Within r2SCAN, Sc5In2Te2 (space group Cmce) is found to have an avg. Bader vol. (Sc) of 13.6 Å3, an avg. Bader vol. (In) of 35.1 Å3 and an avg. Bader vol. (Te) of 39.3 Å3. Within r2SCAN+U, MnTi3Sb2(PO4)6 (space group P1) is found to have an avg. Bader vol. (Mn) of 10.5 Å3, an avg. Bader vol. (Ti) of 7.8 Å3, an avg. Bader vol. (Sb) of 21.4 Å3, an avg. Bader vol. (P) of 2.9 Å3 and an avg. Bader vol. (O) of 16.1 Å3.